At the DFT-r2SCAN level, the (0001) surface of Ta3Mo4 (R-3m) (6.5 Å film) shows a surface energy σ of 3.72 J/m^2.
According to DD-r2SCANH, Ge incorporated on the Ga sublattice (Ge_Ga) (site 1 of 2) in Ga2PbBr6 (R3, rhombohedral) (1 of 8 replaced) (remark: doubtful) has a calculated largest eigenvalue gap in the neighborhood of the Fermi level of 2.438 eV.
At the PET-MAD-S 1.6 (machine-learned potential) level, Ti5As2S (Pbam) shows a ΔEf of -1.12 eV/atom.
According to DFT-r2SCAN, a neutral Nb monovacancy (V_Nb) in TiNbCo4 (C2/m, monoclinic) (36-atom simulation cell) has a density of states within about 0.4 eV of the Fermi energy of 1.311 states/eV per atom.
According to DFT (LDA), a neutral C monovacancy (V_C) in Sc3C2 (P-3m1, trigonal) (supercell of 35 atoms, under carbon-rich conditions) (remark: doubtful: it includes the strain energy of another functional's geometry) has an energy of formation of 1.02 eV.
According to DFT-HSE06, FrRbSb3 (Fmmm) has a calculated largest eigenvalue gap in the neighborhood of the Fermi level of 0.483 eV and a calculated energy gap between occupied and unoccupied states of 0.483 eV.
According to MS-PBEl, a (11-20)-oriented surface of LaPdSi (P6_3/mmc, hexagonal) (thickness t = 4.2 Å) (remark: doubtful: it includes the strain energy of another functional's geometry) has a surface energy σ of 1.24 J/m^2.
At the DFT-PBEsol level, NdPt2 (Fd-3m, cubic) shows a cell parameter a of 7.658 angstrom. In experiments on NdPt2 (Fd-3m), a = 7.694 Å (C15 Cu2Mg type).
According to revTPSS, CaMgLaPt2 (F222, orthorhombic) (remark: doubtful: it includes the strain energy of another functional's geometry) has an enthalpy of mixing ΔH_mix from the I4/mmm end members Mg2LaPt2 and Ca2LaPt2 of 10.25 meV per atom.
At the DFT-r2SCAN level, a neutral Ag monovacancy (V_Ag) in Ca2RhAgN (P4/mmm, tetragonal) (30-atom simulation cell) shows an average outward movement of the atoms coordinating the defect site of -0.001 angstrom and a maximum host-atom displacement of 0.019 angstrom.
At the PBEsol+D3(BJ) level, a (1 1 0)-oriented surface of BaMgH4 (Cmcm, orthorhombic) (thickness t = 3.9 Å) (remark: doubtful: it includes the strain energy of another functional's geometry) shows a surface energy σ of 0.72 J/m^2.
According to DFT-PBEsol, ZrPd6Au2 (C2/m, monoclinic) has an elastic Debye temperature θD of 301.5 K.